Computed values

Task: estimate the r2SCAN+rVV10 with HSE06 band edges result for the Fe_Zn defect in orthorhombic Cd2Se3Zn [Imm2].
Answer: no. of unpaired electrons for defect charge +1 5 and no. of unpaired electrons for defect charge 0 4

Task: estimate the r2SCAN+rVV10 with HSE06 band edges result for C on As's site in monoclinic SiAs [C2/m] (site 4i at 0.33 0 0.33).
Answer: no. of unpaired electrons for defect charge 0 1 and no. of unpaired electrons for defect charge -1 0.00

Task: estimate the r2SCAN+rVV10 with HSE06 band edges result for the Cr_Sn defect in orthorhombic Au2BaS4Sn [C222_1] (remark: further charges may be stable).
Answer: no. of unpaired electrons for defect charge 0 2 and no. of unpaired electrons for defect charge -1 3

Task: estimate the r2SCAN+rVV10 with HSE06 band edges result for P on Se's site in Nb2Se9 [P-1] (site 2i at 0.08 0.84 0.17).
Answer: no. of unpaired electrons for defect charge +1 0.00, no. of unpaired electrons for defect charge 0 1 and no. of unpaired electrons for defect charge -1 0.00

Task: estimate the r2SCAN with HSE06 band edges result for the O_i defect in trigonal Ba3N8O6P6 [P-3].
Answer: no. of unpaired electrons for defect charge +1 1, no. of unpaired electrons for defect charge -1 1 and no. of unpaired electrons for defect charge -2 0.00

Q: What does r2SCAN+rVV10 with HSE06 band edges give for interstitial As in Ga4SbAs3 [P-43m]?
A: The no. of unpaired electrons for defect charge +1 is 0.00, the no. of unpaired electrons for defect charge 0 is 1 and the no. of unpaired electrons for defect charge -1 is 0.00.

Q: What does r2SCAN+rVV10 with HSE06 band edges give for Pb on Te's site in rock-salt PbTe [Fm-3m]?
A: The no. of unpaired electrons for defect charge +4 is 0.00, the no. of unpaired electrons for defect charge +2 is 0.00, the no. of unpaired electrons for defect charge +1 is 3, the no. of unpaired electrons for defect charge -1 is 1 and the no. of unpaired electrons for defect charge -2 is 0.00.

Task: estimate the r2SCAN with HSE06 band edges result for interstitial La in H-type La2Si2O7 [P-1] (remark: further charges may be stable).
Answer: no. of unpaired electrons for defect charge +3 0.00, no. of unpaired electrons for defect charge +2 1 and no. of unpaired electrons for defect charge 0 1

Task: estimate the r2SCAN+rVV10 with HSE06 band edges result for the V_C defect in orthorhombic C14H10N6S4Zn [P2_12_12] (4c (0.1, 0.3, 0.12)) (remark: further charges may be stable).
Answer: no. of unpaired electrons for defect charge +1 1 and no. of unpaired electrons for defect charge 0 0.00

Q: What does r2SCAN with HSE06 band edges give for substitutional vanadium on the copper site in hexagonal CaCuSb [P6_3/mmc]?
A: The no. of unpaired electrons for defect charge 0 is 4 and the no. of unpaired electrons for defect charge -1 is 5.

Task: estimate the r2SCAN with HSE06 band edges result for the O_i defect in delafossite CuInO2 [R-3m].
Answer: no. of unpaired electrons for defect charge +1 1 and no. of unpaired electrons for defect charge 0 2

Task: estimate the r2SCAN+rVV10 with HSE06 band edges result for the Cr_As defect in orpiment (As2S3) (Wyckoff position 4e at (0.38, 0.18, 0.01)).
Answer: no. of unpaired electrons for defect charge +1 2, no. of unpaired electrons for defect charge 0 3 and no. of unpaired electrons for defect charge -1 4

Task: estimate the r2SCAN with HSE06 band edges result for Fe on Ge's site in CaGe2O5 [P-1] (site 1b at 0 0 0.5).
Answer: no. of unpaired electrons for defect charge +1 3, no. of unpaired electrons for defect charge 0 4 and no. of unpaired electrons for defect charge -1 5

Task: estimate the r2SCAN with HSE06 band edges result for Mg on In's site in La3InO6 [Cmc21].
Answer: no. of unpaired electrons for defect charge +1 0.00, no. of unpaired electrons for defect charge 0 1 and no. of unpaired electrons for defect charge -1 0.00

Task: estimate the r2SCAN+rVV10 with HSE06 band edges result for F on S's site in SrSbS2F [P-1] (site 2i at 0.22 0.96 0.19).
Answer: no. of unpaired electrons for defect charge +1 0.00, no. of unpaired electrons for defect charge 0 1 and no. of unpaired electrons for defect charge -1 0.00

Task: estimate the r2SCAN with HSE06 band edges result for the S_F defect in podlesnoite (BaC2Ca2F2O6).
Answer: no. of unpaired electrons for defect charge +3 0.00, no. of unpaired electrons for defect charge +2 1, no. of unpaired electrons for defect charge +1 0.00, no. of unpaired electrons for defect charge 0 1 and no. of unpaired electrons for defect charge -1 0.00